HSE06 run on Si, Au–Mn complex (Au_Si–Mnᵢ), charge +1, spin 3/2, about C3v symmetry, nucleus: Si with 4 Si at 2.35 to 2.42 Å and 1 Mn at 2.77 Å, 2.77 Å from the atom with the most spin, mean of 3 alike (remark: may be spin-contaminated; sensitive to the k-mesh; the isotropic part lacks core polarization) finished: smallest-magnitude principal value of the ²⁹Si hyperfine tensor = -3.55 MHz, ²⁹Si A-tensor principal component of second-largest magnitude = -4.24 MHz, largest-magnitude principal value of the ²⁹Si hyperfine tensor = -8.08 MHz
r²SCAN run on InP, As incorporated on the In sublattice (AsIn), total magnetic moment 0 μB for q = +2 and 1 μB for q = +1 (remark: such barriers missed their lab check, and real ones can be far lower) finished: Marcus electron-capture barrier, q = +2 = 0.23 eV, E_b,p (classical, CC diagram, q = +1 before capture) = 0.01 eV, hole capture barrier from Marcus theory (initial charge state +1) = 0.01 eV
r²SCAN run on Cl diffusion along the coincidence interface of Cu(111) with Al-terminated α-Al2O3(0001), matched at 13:4 surface cells, rotated by 13.9°, Al2O3 strained by -4.2% and -4.2% (remark: this method missed its lab check; an idealized interface; metastable, as the host can rebuild around the defect; the cell's two interfaces act on each other across the thin layer) finished: energy of the Cl interstitial/interstitialcy relative to the lowest-energy Cl configuration there = 0.81 eV
LDA on r2SCAN+rVV10 geometries run on short-circuited Ag/o-ZrO₂/Ag heterostructure (polar Pca2_1 phase, all layers (111)-oriented), single-domain slab with 6 cation planes, fcc silver strained to fit it, atomically abrupt interfaces, polarization measured from the cubic fluorite structure (remark: the same calculation in HSE06 missed its lab check; the electrode is strained by up to 6.2%) finished: electron barrier height for polarization directed away from the interface = 1.43 eV, Schottky barrier for electrons Φ_Bn (P toward the contact) = 0.95 eV, hole Schottky barrier height with polarization pointing away from the interface = 2.38 eV, Φ_p (P pointing toward the interface) = 2.85 eV
optB86b-vdW on r2SCAN geometries run on ScAl [#221], vacancy-mediated migration of Li, Sc-site substitutional–vacancy pair, vacancy also on the Sc site (remark: not checked against measurements) finished: solute–vacancy binding energy (positive = attractive) = 0.03 eV
r2SCAN+rVV10 + harmonic transition-state theory on rescaled rev-vdW-DF2 geometries and vibrations run on P diffusion into the Si/Ti-terminated TiSi(210) surface, axes b < c < a, 1.0 P atoms/nm², from its most stable site on the surface to that up to 2.15 Å deep (remark: not checked against measurements; a lower route may have been missed; the saddle leads to a state with a displaced host atom) finished: log₁₀[k(200 °C)/s⁻¹] = -20.7, log₁₀[k(300 °C)/s⁻¹] = -14.9, log₁₀[k(400 °C)/s⁻¹] = -10.8
r2SCAN+rVV10 run on antiparallel-stacked InS bilayer (GaSe structure) in AbbA/BaaB stacking, site letters run upward through the stack, cations lowercase and anions uppercase (remark: not checked against measurements) finished: valence-band maximum (VBM) energy referenced to the upper vacuum level, at a fraction 0.18 of the path from Γ to K = -6.401 eV, layer 1 contribution to the VBM (layers counted from the bottom) = 50 %, layer 2 contribution to the VBM (layers counted from the bottom) = 50 %, CBM at Γ vs. vacuum (top surface) = -4.521 eV, contribution of layer 1 from the bottom to the conduction band minimum = 50 %, contribution of layer 2 from the bottom to the conduction band minimum = 50 %
r2SCAN on HSE06 geometries run on GaN, Mn–vacancy complex (MnGa–VGa), charge 0, spin 5/2, about Cs symmetry, nucleus: N with 3 Ga at 1.92 to 1.93 Å, 3.86 Å from the atom with the most spin, mean of 2 alike (remark: may be spin-contaminated) finished: ¹⁴N nuclear quadrupole coupling constant = 3.65 MHz, ∫(ρ↑ − ρ↓) dV over the atom's Voronoi cell = 0.779 electrons
a mean-field microkinetic model on r2SCAN+rVV10//rev-vdW-DF2 (worse than guessing on published processes) run on thermal ABC-type ALD of Al₃Ti (A = Ti(CH₃)Cl₃, B = Al(CH₃)₃, C = H₂) on Al-terminated Al₃Ti(110), doses: 10 Pa for 2 s then 100 Pa for 10 s then 100 Pa for 10 s, with 5 s purges (remark: this model missed its lab check; growth from the precursor alone may be false; the model has no sink for the precursor's carbon, so any that stays limits growth; saturation is unsure, as dense layers rebuild the surface; growth, off the film's composition, with solid C favoured; the amount may depend on the film's assumed reach; the co-reactant alone keeps depositing its own metal) finished: net Al growth per cycle at 400 °C = 54 atoms/nm², net Ti growth per cycle at 400 °C = 9.4 atoms/nm²
rev-vdW-DF2 run on reaction Ti(CH3)2Cp2* → Ti(CH3)Cp2* + CH3* on Si-terminated C54-TiSi2(111) precovered with 17.6 Ti per nm², surface cell area 1.82 nm² (remark: this method missed its lab check on clean surfaces' barriers; the program warned about an electronic state; a lower path, on which other bonds change too, may exist; only an estimate, as no saddle converged; it binds differently on the clean surface) finished: transition-state energy relative to that on the clean surface, both referenced to the gas phase = -1.83 eV
r2SCAN with half a core hole run on In-Ga-Zn oxide (amorphous, 3:1:1 metal atomic ratio), O atom (of a hydroxyl; neighbours In at 2.27 Å (which has 5 O), In at 2.28 Å (5 O), In at 2.29 Å (6 O); H at 0.967 Å; 0.97 Å from the defect) at interstitial H (charge +1; as a hydroxyl; nearest metals In at 2.5 Å, Ga at 2.6 Å, In at 2.7 Å, In at 2.7 Å and In at 2.7 Å), 1 eV line broadening, absolute energy scale set by the measured peak of ZnO (remark: such values missed their lab check; a learned potential made the glass) finished: oxygen K-edge photoabsorption onset (defined by σ reaching 0.25 Mb) = 533.05 eV, centroid energy of the O K-edge absorption spectrum between 528 and 548 eV = 539.88 eV, photon energy of the 1st of 3 absorption maxima at the oxygen K edge = 535.2 eV, energy of the 2nd of 3 peaks in the O K-edge XANES = 538.6 eV, E_peak (O K-edge absorption, peak 3 of 3) = 542.3 eV
r2SCAN+rVV10 run on initially bare VN(100) after substitution of 3.0 N per nm², each by 3 Cl, 0.67 nm² surface cell (remark: a rebuilt layer, which a real surface needn't reach; from a provisional projection; its electronic state is in doubt) finished: average Cl–V ICOHP of added Cl bonded to 2 V = -2.68 eV, mean ICOBI per Cl–V bond, added Cl with 2 V neighbours = 0.45
ωB97M-V//r2SCAN+rVV10 with a CCSD(T) cluster correction run on α-cristobalite SiO2(101) with 4.9 single silanols per nm², reaction O-SiH2(NHtBu)* + OH → O-SiH(NHtBu)(OH)* + H (ligand's substitution by a radical; following O-H* + SiH2(NHtBu)2 → O-SiH2(NHtBu)* + tBuNH2; the grafted Si is bonded to one O of the surface), 1.63 nm² cell (remark: not checked against measurements; other bonds change too) finished: reaction energy ΔE, separated reactants → separated products = -0.06 eV
r2SCAN molecular dynamics run on reconstructed, initially unterminated m-HfO₂(001) with 2 Br substituting for each O (0.9 per nm²), recoil ejection of Br from the surface, outward normal impulse on the bromine atom, bound to the surface via 3 hafnium neighbors and recessed 0.69 Å from the highest atom, recoil energy 6.328 eV, one trajectory in a 1.06 nm² cell at 0 K finished: normal translational energy E_n of Br at time 14.59 fs = 5.74 eV, normal translational energy E_n of Br at time 27.07 fs = 4.82 eV, normal translational energy E_n of Br at time 43.81 fs = 3.66 eV, normal translational energy E_n of Br at time 61.81 fs = 2.73 eV, normal translational energy E_n of Br at time 82.81 fs = 1.99 eV, normal translational energy E_n of Br at time 106.81 fs = 1.44 eV
binary-encounter-Bethe (BEB) theory on G0W0 levels//ωB97X-D3(BJ) run on gaseous HfCpBr2, name: dibromo(cyclopentadienyl)hafnium (remark: not checked against measurements) finished: Maxwellian-averaged ionization rate coefficient at an electron temperature of 2 eV = 1.4e-15 m³/s, Maxwellian-averaged ionization rate coefficient at an electron temperature of 3 eV = 8.6e-15 m³/s, Maxwellian-averaged ionization rate coefficient at an electron temperature of 5 eV = 4.6e-14 m³/s, Maxwellian-averaged ionization rate coefficient at an electron temperature of 10 eV = 2.1e-13 m³/s
ωB97M-V/SMD//B3LYP-D4 run on aqueous cleavage of the Si-O bond of Si(CH3)2-O in the ring Si(CH3)2O(SiH2O) (a cluster model of a low-k organosilicate) by water, 3 additional explicit water molecules, pure water, associative mechanism (remark: this method missed its lab check) finished: Gibbs free energy of the reactant complex relative to the separated reactants at 25 °C = 24.3 kJ mol⁻¹, Gibbs free energy of the first transition state (Si-O bond formation) relative to the separated reactants at 25 °C = 30.4 kJ mol⁻¹, Gibbs free energy of the intermediate (adduct) relative to the separated reactants at 25 °C = 27.7 kJ mol⁻¹, ΔG(isolated reactants → transition state 2) for cleavage of the Si–O bond at 25 °C = 52.9 kJ mol⁻¹, Gibbs free energy change from the separated reactants to the product complex at 25 °C = -79.4 kJ mol⁻¹
r2SCAN+rVV10 run on clean Ge(001)-2×1, reaction B(CH3)3(g) → B(CH3)2* + CH3* (dissociative adsorption; the two halves go to the two atoms of one dimer) at whichever two nearby dimer atoms give the lowest path (bare Ge and bare Ge), 2.56 nm² cell (remark: this method missed its lab check on barriers) finished: activation barrier relative to the adsorbed state = 0.50 eV, transition state energy with respect to the isolated reactants = 0.01 eV, backward reaction barrier = 1.25 eV, overall kinetic barrier (largest cumulative energy climb between any state and a later one) = 0.50 eV
r2SCAN+rVV10 run on wurtzite GaN doped with 16.7% In on the cation sites, Ga₄₀In₈N₄₈ SQS (one configuration), (0001) film strained biaxially by -1%, homogeneous +P to -P or reverse switching through the layered hexagonal structure (remark: not checked against measurements) finished: polarization reversal barrier = 601.8 meV per formula unit, energy of the switched state relative to the initial state, with the dopant sites unchanged = 0.2 meV per formula unit, spontaneous polarization P_s (half the switched charge along c) = 133.0 μC cm⁻²
harmonic transition-state theory on RPBE//rev-vdW-DF2 run on reaction Cu(dmap)2* → Cu(dmap)* + dmap* on Al-terminated θ-CuAl2(001) precovered with 21.9 Cu per nm², 1.83 nm² cell, dmap: 1-dimethylamino-2-propoxide (remark: the surface itself rearranges; a bond is so stretched that an adsorbate may be little more than its pieces; the layer has a lower arrangement that the search missed; the saddle has no imaginary mode on a rigid slab; the layer rearranges into a lower form than its reference; the layer is metastable; may be too fast, as any rise to the separated fragments isn't counted) finished: log₁₀ of the forward rate constant k_f (s⁻¹) at 200 °C = 9.7, log₁₀ of the forward rate constant k_f (s⁻¹) at 300 °C = 10.1, log₁₀ of the forward rate constant k_f (s⁻¹) at 400 °C = 10.4
transition-state theory on HSE06-D3(BJ)//r2SCAN+rVV10 run on hydroxylated α-Al₂O₃(0001) with 15.3 bridging OH/nm², reaction O-H* + Ni(iPr-amd)2 → O-Ni(iPr-amd)* + HiPr-amd (first ligand exchange; iPr-amd = N,N'-diisopropylacetamidinato), 1.37 nm² surface cell (remark: r2SCAN+rVV10 missed its lab check on barriers; a higher saddle may lie on the way; a spin crossing wasn't calculated; crowded by its periodic images; the products lie above the transition state) finished: log10(k/s⁻¹) from the adsorbed state at 100 °C = 7.7, log10(k/s⁻¹) from the adsorbed state at 200 °C = 8.9, log10(k/s⁻¹) from the adsorbed state at 300 °C = 9.6, log10(k/s⁻¹) from the adsorbed state at 400 °C = 10.2
r2SCAN-D4/SMD//B3LYP-D4 run on the aqueous cleavage of the Zr-N bond of Zr(OH)3-NH2 (a cluster model of the oxidised surface of a nitride of Zr) by H3PO4, 3 further explicit waters, etchant at 1 mol/L, a path on which the metal first binds the new group (remark: this method missed its lab check; includes the metal's uptake of water; the metal may hold too few waters) finished: Gibbs free energy of the first transition state (Zr-O bond formation) relative to the separated reactants at 25 °C = -95.6 kJ mol⁻¹
PBEsol ΔSCF on r2SCAN geometries run on metal-insulator-metal structure with Pt(111) electrodes and an amorphous Al₂O₃ dielectric, O atom (bonded to 4 Al at 1.82 to 2.16 Å; 2.8 Å into the amorphous Al2O3 from the electrode's outer plane) in a stack (remark: atoms' shifts narrowly missed their lab check; one small model of the interface; the shift's zero is unsure by a few tenths of an eV) finished: O 1s core-electron binding energy shift (ΔCEBE), zeroed at the mean for amorphous Al₂O₃ lying 3 to 5.5 Å from the metal = -0.14 eV, O 1s core-level shift in the initial-state approximation with respect to the mean line in the amorphous Al₂O₃ between 3 and 5.5 Å from the metal = 0.29 eV, total minus initial-state O 1s core-level shift (both relative to the mean line in amorphous Al₂O₃ at 3 to 5.5 Å from the metal) = -0.43 eV
B3LYP-D4/C-PCM run on first transition state in the aqueous cleavage of the Sn-O bond of Sn(CH3)2(OH)-OSn(OH)2CH3 (a cluster model of a tin-oxo resist) by H3PO4, 3 further explicit waters, etchant at 1 mol/L, a path on which the metal first binds the new group; at this point: Sn-O forms and Sn-O breaks finished: Sn–O distance to the leaving group = 2.166 angstrom, magnitude of the imaginary frequency ν‡ = 57 cm-1, Sn-O distance (forming bond) = 2.691 angstrom, ∠(forming bond, bond to LG) = 65 degrees
DD-PBE0 on HSE06 geometries run on monoclinic Ga₂O₃, F–Fe complex (FO–FeGa), charge 0, spin 2, on the O site with 3 Ga at a mean 1.91 Å and the Ga site with 6 O at a mean 2.00 Å, about C1 symmetry, nucleus: Ga with 4 O at 1.81 to 1.86 Å, 3.37 Å from the atom with the most spin (remark: the isotropic part lacks core polarization) finished: ⁶⁹Ga isotropic hyperfine coupling = 9.76 MHz, axial hyperfine coupling constant b of ⁶⁹Ga (with A∥ = a + 2b) = 0.69 MHz